Calculated properties

Q: What does r2SCAN+rVV10//rev-vdW-DF2 give for the reaction of adsorbed BI with adsorbed H to form adsorbed HI and adsorbed B on molybdenum (321) (remark: not checked against measurements)?
A: The reaction energy at infinite separation of the adsorbed species is 1.07 eV.

Task: estimate the RPBE//rev-vdW-DF2 result for SiO* → O* + Si* on Rh(211) (remark: not checked against measurements).
Answer: reaction energy at infinite separation of the adsorbed species 0.24 eV

Q: What does optB88-vdW//rev-vdW-DF2 give for loss of one Cl atom from adsorbed SiCl2 to the surface, forming SiCl* and Cl*, on Si-terminated Mo3Si(110) (remark: not checked against measurements)?
A: The reaction energy at infinite separation of the adsorbed species is 0.05 eV.

Q: What does RPBE//rev-vdW-DF2 give for hydrogen transfer to the surface (Si2H6* → SiH3SiH2* + H*) on Si-terminated CoSi2(111) with an initial Si adatom density of 16.1 nm⁻² (1.12 nm² cell) (remark: not checked against measurements)?
A: The reaction energy at infinite separation of the adsorbed species is -0.88 eV.

Q: What does optB88-vdW//rev-vdW-DF2 give for CH2OH(ads) → CH2(ads) + OH(ads) on Ru(10-15) (remark: not checked against measurements)?
A: The reaction energy at infinite separation of the adsorbed species is -0.94 eV.

Q: What does rev-vdW-DF2//r2SCAN+rVV10 give for the etch step *HfF5 + *O + HF(g) + HF(g) → *HfF5-F + *O-H + HF(g) (HF splitting its H-F bond over HfF5 and O, with a second HF as the proton's relay) on fluorinated (-111) surface of monoclinic HfO2 with 18.3 F atoms per nm² (1.31 nm² cell) (remark: not checked against measurements; other bonds change too; the product isn't quite the equation's; the surface is metastable, as it has a lower form)?
A: The energy of reaction between the separated reactants and the separated products is 0.30 eV, the reaction energy to the adsorbed products, referenced to the separated reactants, excluding desorption is -0.13 eV and the E_des(product) is 0.43 eV.

Task: estimate the rev-vdW-DF2 result for the reaction W(N(CH3)2)* → W(CH3NCH2)* + H* on W(110) (remark: this method puts whole depositions too far uphill).
Answer: reaction energy at infinite separation of the adsorbed species -0.74 eV

Task: estimate the r2SCAN+rVV10//rev-vdW-DF2 result for the reaction TaCp(CO)* → Ta(CO)* + (Cp)* on Al-terminated Al3Ta(110) (remark: this method puts whole depositions too far uphill).
Answer: reaction energy at infinite separation of the adsorbed species 2.29 eV

Q: What does r2SCAN+rVV10//rev-vdW-DF2 give for the reaction Cu(iPr-amd)* → Cu(CH3CH(CH2)NC(CH3)NCH(CH3)CH3)* + H* on Al-terminated θ-CuAl2(001) (iPr-amd: N,N'-diisopropylacetamidinate) (remark: this method puts whole depositions too far uphill)?
A: The reaction energy at infinite separation of the adsorbed species is 0.29 eV.

Q: What does optB88-vdW//rev-vdW-DF2 give for the reaction CHCHCCC* → CHCHC* + C2* on Ni/Si-terminated NiSi(111) (remark: not checked against measurements)?
A: The reaction energy at infinite separation of the adsorbed species is -0.10 eV.

Task: estimate the r2SCAN+rVV10 result for the reaction Mo(cht)(CO)3 → Mo(cht)(CO)2* + CO (Mo(cht)(CO)3 = tricarbonyl(cycloheptatriene)molybdenum) on OH-terminated amorphous TiO2 (4.1 OH nm⁻²) (1.46 nm² cell) (remark: not checked against measurements; one patch of a glass that a learned potential made).
Answer: reaction energy to the adsorbed products, relative to the separated reactants 0.06 eV, E(separated products) − E(separated reactants) 0.29 eV and energy of desorption of the volatile product 0.23 eV

Task: estimate the RPBE//rev-vdW-DF2 result for the surface reaction Ti(CH3)(ads) → Ti(CH2)(ads) + H(ads) on C49-TiSi2(021) with Si termination (lattice parameters a < c < b) (remark: this method puts whole depositions too far uphill).
Answer: reaction energy at infinite separation of the adsorbed species 0.41 eV